First-principles data

According to MACE-MPA-0+D3(BJ) (machine-learned potential), Hf12As2S19Se3 (P1) (far pair) has a binding energy E<sub>b</sub> of the defect pair (negative for attraction) of 0.027 eV.

According to PBE+D3(BJ), a free-standing 2D crystal of Sn<sub>2</sub>H has a calculated minimum vertical band gap of 0.284 eV.